First-principles data

crystal & space group & system & theory & remark & E_vac − E_F [eV] \\
\hline
Y2RuIn3 & P63/mmc & (10-10) surface, 10.0 Å film & r²SCAN+SOC & - & 3.4 \\
(110)-oriented orthorhombic PPd2 surface & Cmc2_1 & t_film = 7.9 Å & HSE06 & doubtful: the cells may differ in a second way, such as a distortion that only some of them made, so their differences needn't come from the stated change & 4.9 \\
Au4Fe & - & film with its surfaces parallel to the (101) planes, ~8 Å slab cut parallel to the {551} planes of the cubic parent structure & r2SCAN & - & 5.0 \\
(10-10)-oriented trigonal AgInNi2 surface & P-3m1 & t_film = 5.8 Å & PBEsol & - & 4.3 \\
(001)-oriented orthorhombic Al6CoRh2Ru3 surface & Immm & t_film = 18.8 Å & WC & - & 4.7 \\
SrRh2Al2 & P4/nmm & (100) surface, 8.6 Å film & PBEsol & - & 3.8 \\
(110)-oriented tetragonal Co2Fe3Pd surface & P4/mmm & t_film = 7.7 Å & r2SCAN & - & 4.8 \\
MnFeGa & I4mm & (110) surface, 9.2 Å film & r2SCAN & doubtful & 4.1 \\